RbVWO6 (#46), element: Rb
functional: a learned potential, harmonic, on a structure that the potential relaxed and DFT didn't
MLIP-predicted lowest ω_opt(Γ) (< 0 if imaginary): -86 cm^-1
maximum phonon frequency at Γ from a machine-learned interatomic potential (no NAC): 968 cm^-1
minimum phonon frequency over cell-doubling q-points with a machine-learned interatomic potential (negative values denote imaginary frequencies): -78 cm^-1
imaginary soft-mode frequency from an ML potential (most negative value, 0 if none): -86 cm^-1
highest phonon frequency from a machine-learned interatomic potential: 993 cm^-1

LiBi3 (#123)
functional: PET-OMAD, harmonic (on a structure that the potential relaxed and DFT didn't)
MLIP-predicted lowest ω_opt(Γ) (< 0 if imaginary): 15 cm^-1
maximum phonon frequency at Γ from a machine-learned interatomic potential (no NAC): 276 cm^-1
minimum phonon frequency over cell-doubling q-points with a machine-learned interatomic potential (negative values denote imaginary frequencies): -45 cm^-1
imaginary soft-mode frequency from an ML potential (most negative value, 0 if none): -45 cm^-1
highest phonon frequency from a machine-learned interatomic potential: 276 cm^-1

BaN2 (#139)
functional: a learned potential, harmonic, on a structure that the potential relaxed and DFT didn't
MLIP-predicted lowest ω_opt(Γ) (< 0 if imaginary): 233 cm^-1
maximum phonon frequency at Γ from a machine-learned interatomic potential (no NAC): 1523 cm^-1
minimum phonon frequency over cell-doubling q-points with a machine-learned interatomic potential (negative values denote imaginary frequencies): 58 cm^-1
imaginary soft-mode frequency from an ML potential (most negative value, 0 if none): 0 cm^-1
highest phonon frequency from a machine-learned interatomic potential: 1523 cm^-1
average phonon frequency from a machine-learning interatomic potential: 346 cm^-1

CoRuSb2 (P21/c), element: Sb
functional: a learned potential, harmonic, on a structure that the potential relaxed and DFT didn't
MLIP-predicted lowest ω_opt(Γ) (< 0 if imaginary): 66 cm^-1
maximum phonon frequency at Γ from a machine-learned interatomic potential (no NAC): 269 cm^-1
minimum phonon frequency over cell-doubling q-points with a machine-learned interatomic potential (negative values denote imaginary frequencies): 56 cm^-1
imaginary soft-mode frequency from an ML potential (most negative value, 0 if none): 0 cm^-1
highest phonon frequency from a machine-learned interatomic potential: 269 cm^-1
average phonon frequency from a machine-learning interatomic potential: 170 cm^-1

CsK2BiO4 (#31)
functional: a learned potential, harmonic, on a structure that the potential relaxed and DFT didn't
MLIP-predicted lowest ω_opt(Γ) (< 0 if imaginary): 38 cm^-1
maximum phonon frequency at Γ from a machine-learned interatomic potential (no NAC): 637 cm^-1
minimum phonon frequency over cell-doubling q-points with a machine-learned interatomic potential (negative values denote imaginary frequencies): -27 cm^-1
imaginary soft-mode frequency from an ML potential (most negative value, 0 if none): -27 cm^-1
highest phonon frequency from a machine-learned interatomic potential: 650 cm^-1

LiAgTe (F-43m), element: Ag
functional: PET-OMAD, harmonic (on a structure that the potential relaxed and DFT didn't)
MLIP-predicted lowest ω_opt(Γ) (< 0 if imaginary): 102 cm^-1
maximum phonon frequency at Γ from a machine-learned interatomic potential (no NAC): 229 cm^-1
minimum phonon frequency over cell-doubling q-points with a machine-learned interatomic potential (negative values denote imaginary frequencies): -14 cm^-1
imaginary soft-mode frequency from an ML potential (most negative value, 0 if none): -14 cm^-1
highest phonon frequency from a machine-learned interatomic potential: 272 cm^-1

Cd2Pb3 (#139)
functional: a learned potential, harmonic, on a structure that the potential relaxed and DFT didn't
MLIP-predicted lowest ω_opt(Γ) (< 0 if imaginary): 22 cm^-1
maximum phonon frequency at Γ from a machine-learned interatomic potential (no NAC): 105 cm^-1
minimum phonon frequency over cell-doubling q-points with a machine-learned interatomic potential (negative values denote imaginary frequencies): 9 cm^-1
imaginary soft-mode frequency from an ML potential (most negative value, 0 if none): 0 cm^-1
highest phonon frequency from a machine-learned interatomic potential: 108 cm^-1
average phonon frequency from a machine-learning interatomic potential: 56 cm^-1

Ta3H8 (Pm-3m), element: H
functional: PET-MAD, harmonic (on a structure that the potential relaxed and DFT didn't)
MLIP-predicted lowest ω_opt(Γ) (< 0 if imaginary): 137 cm^-1
maximum phonon frequency at Γ from a machine-learned interatomic potential (no NAC): 1484 cm^-1
minimum phonon frequency over cell-doubling q-points with a machine-learned interatomic potential (negative values denote imaginary frequencies): 74 cm^-1
imaginary soft-mode frequency from an ML potential (most negative value, 0 if none): 0 cm^-1
highest phonon frequency from a machine-learned interatomic potential: 1513 cm^-1
average phonon frequency from a machine-learning interatomic potential: 980 cm^-1